Q: What does r²SCAN+rVV10 give for the reaction Si-H + H2O → Si-OH + H2 of one molecule with one Si-H bond in amorphous SiCN:H dielectric whose H atomic fraction is 39% (represented by Si$_{36}$N$_{22}$C$_{28}$H$_{54}$) (r(Si–H) = 1.49 Å, one bond selected for low E$_{TS}$, attacked Si CN = 1 (H) + 2 (N) + 1 (C), leaving H CN = 1 (Si)) (remark: the glass is a bond-switching model; other bonds change too; rough, as the saddle's unstable mode wasn't resolved)?
A: The ZPE correction to the TS energy (relative to the gas-phase molecule and the empty glass) is -0.04 eV.